Q: What does r2SCAN give for MgZrAu2Ga2 (space group P-6m2)?
A: The electrons per atom (filled shells, Ga 4p) is 2.7 and the band centre from the Fermi level (filled shells, Ga 4p) is -3.23 eV.

Q: What does r²SCAN+rVV10 give for SiSe (space group C2)?
A: The electrons per atom (filled shells, Si 3p) is 2.5, the electrons per atom (filled shells, Se 4p) is 4.4 and the band centre from the Fermi level (filled shells, Se 4p) is -3.82 eV.

Q: What does r²SCAN+rVV10 give for PtAu3Bi6 (space group P21/c)?
A: The electrons per atom (filled shells, Bi 6p) is 3.2 and the band centre from the Fermi level (filled shells, Bi 6p) is -3.21 eV.

Task: estimate the r2SCAN result for BaLa5Ag6 (space group Cmmm).
Answer: electrons per atom (filled shells, Ag 4d) 9.7 and band centre from the Fermi level (filled shells, Ag 4d) -5.02 eV

Q: What does r2SCAN give for Ti3TaNb4 (space group Immm)?
A: The electrons per atom (filled shells, Ti 3d) is 2.8, the band centre from the Fermi level (filled shells, Ti 3d) is -1.21 eV, the electrons per atom (filled shells, Ta 5d) is 4.0, the band centre from the Fermi level (filled shells, Ta 5d) is -1.58 eV, the electrons per atom (filled shells, Nb 4d) is 4.4 and the band centre from the Fermi level (filled shells, Nb 4d) is -1.65 eV.

Q: What does r2SCAN give for YFeAl4 (space group Pmma)?
A: The electrons per atom (filled shells, Y 4d) is 2.2, the band centre from the Fermi level (filled shells, Y 4d) is -2.28 eV, the electrons per atom (filled shells, Fe 3d) is 7.1, the band centre from the Fermi level (filled shells, Fe 3d) is -1.78 eV, the electrons per atom (filled shells, Al 3p) is 2.2 and the band centre from the Fermi level (filled shells, Al 3p) is -3.41 eV.

Q: What does r2SCAN give for ordered CoSb0.5As0.5 (space group Pmmn)?
A: The electrons per atom (filled shells, As 4s) is 1.7, the band centre from the Fermi level (filled shells, As 4s) is -11.95 eV, the electrons per atom (filled shells, As 4p) is 3.6 and the band centre from the Fermi level (filled shells, As 4p) is -4.43 eV.

Q: What does r²SCAN+rVV10 give for CrTi3S8 (space group R-3m)?
A: The electrons per atom (filled shells, Cr 3d) is 4.7, the band centre from the Fermi level (filled shells, Cr 3d) is -2.15 eV, the electrons per atom (filled shells, Ti 3d) is 2.6, the electrons per atom (filled shells, S 3p) is 4.5 and the band centre from the Fermi level (filled shells, S 3p) is -2.62 eV.

Task: estimate the r2SCAN result for CuAgIn (space group Pnma).
Answer: electrons per atom (filled shells, Cu 3d) 9.8, band centre from the Fermi level (filled shells, Cu 3d) -3.33 eV, electrons per atom (filled shells, Ag 4d) 9.8, band centre from the Fermi level (filled shells, Ag 4d) -5.44 eV, electrons per atom (filled shells, In 5s) 1.3 and band centre from the Fermi level (filled shells, In 5s) -6.16 eV

Task: estimate the r2SCAN result for Pd7SnSb2Te2 (space group I4/mmm).
Answer: electrons per atom (filled shells, Pd 4d) 9.3, band centre from the Fermi level (filled shells, Pd 4d) -3.37 eV, electrons per atom (filled shells, Sn 5s) 1.4, band centre from the Fermi level (filled shells, Sn 5s) -7.95 eV, electrons per atom (filled shells, Sn 5p) 2.5 and band centre from the Fermi level (filled shells, Sn 5p) -4.33 eV

Task: estimate the r²SCAN+rVV10 result for K2AuVSe4 (space group Fddd).
Answer: electrons per atom (filled shells, K 3p) 6.0, band centre from the valence band top (filled shells, K 3p) -13.82 eV, electrons per atom (filled shells, Au 5d) 9.5, band centre from the valence band top (filled shells, Au 5d) -3.98 eV, electrons per atom (filled shells, V 3d) 3.8 and band centre from the valence band top (filled shells, V 3d) -2.44 eV

Task: estimate the r2SCAN result for Sc2W4Ge3C3 (space group C2/c).
Answer: electrons per atom (filled shells, Ge 4p) 2.9, band centre from the Fermi level (filled shells, Ge 4p) -3.74 eV, electrons per atom (filled shells, C 2p) 3.3 and band centre from the Fermi level (filled shells, C 2p) -5.22 eV